{"compound": "SiHF₂(a) → SiHF(a) + F(a) on the Mo(110) facet", "method": "harmonic transition-state theory on RPBE//rev-vdW-DF2", "lg(k_fwd/s⁻¹) at 200 °C": 6.6, "lg(k_fwd/s⁻¹) at 300 °C": 7.7, "lg(k_fwd/s⁻¹) at 400 °C": 8.4, "log10 of the reverse reaction rate per site in s⁻¹ at unit coverages and 300 °C": 6.7}
{"compound": "gas-phase dissociation Zn(NHMe)2⁻ → Zn(NHMe)⁻ + NHMe", "method": "ωB97M-V//ωB97X-D3(BJ)", "remark": "not checked against measurements; the ion is at best metastable", "E_diss at 0 K [eV]": 1.76}
{"compound": "wurtzite-structure GaN containing 12.5 at.% calcium and 12.5 at.% zirconium relative to total cations", "system": "zero stress, single Ga₃₆Ca₆Zr₆N₄₈ SQS, homogeneous polarization switching via the nonpolar h-BN-like phase", "method": "r2SCAN+rVV10", "remark": "this method missed its lab check; real films switch at far lower fields", "intrinsic switching field from the maximum slope of the energy path, forward [MV/cm]": 24.1, "ideal coercive field from the steepest point of the switching energy profile, backward [MV/cm]": 24.5}
{"compound": "CH3CH adsorbed on Si-terminated ZrSi2(021) (axes c < a < b)", "method": "rev-vdW-DF2", "nearest-neighbour C_ads–Si_surf distance [Å]": 1.83, "nearest-neighbour C_ads–Zr_surf distance [Å]": 2.42, "d(C–H) in the adsorbate [Å]": 1.10, "C–C bond distance in the adsorbate [Å]": 1.52}
{"compound": "the gas-phase dissociative electron attachment e⁻ + HfF3(NH2) → HfF2(NH2)⁻ + F", "method": "ωB97M-V//ωB97X-D3(BJ)", "remark": "not checked against measurements", "thermochemical threshold at 0 K [eV]": 6.14}
{"compound": "reaction Ni(dmap)2* → Ni(dmap)* + dmap* on Ni(111)", "system": "dmap: 1-dimethylamino-2-propoxide", "method": "RPBE//rev-vdW-DF2", "remark": "DFT didn't follow the whole path; the reactant is unbound in this method, so this means little", "activation energy from the adsorbed reactant [eV]": 0.77}
{"compound": "gas-phase dissociation Si(NMe2)3(OMe)⁺ → Si(NMe2)3 + OCH3⁺ (rearranged)", "method": "ωB97M-V//ωB97X-D3(BJ)", "remark": "not checked against measurements", "E_diss at 0 K [eV]": 5.10}
{"compound": "gas-phase dissociative ionization e⁻ + AlPhCl → AlCl + Ph⁺ + 2 e⁻", "method": "CCSD(T)//ωB97X-D3(BJ)", "remark": "not checked against measurements", "thermochemical threshold at 0 K [eV]": 10.13}